formula; system; method; remark; C_Q(²H) [MHz]; EFG asymmetry parameter η
underdense amorphous InGaZnO4 of density 4.75 g/cm³; "H atom (of a hydroxyl; nearest O at 0.977 and 1.91 Å; its O has Ga at 1.89 Å (which has 4 O), In at 2.17 Å (5 O)) at interstitial H (charge +1; as a hydroxyl; nearest metals Ga at 2.5 Å, Ga at 2.7 Å, In at 2.8 Å, Ga at 3.3 Å and Ga at 3.9 Å)"; HSE06 on r²SCAN geometries; "such values missed their lab check, which had only other elements; a learned potential made the glass; includes a lasting rearrangement of the glass"; 0.259; 0.05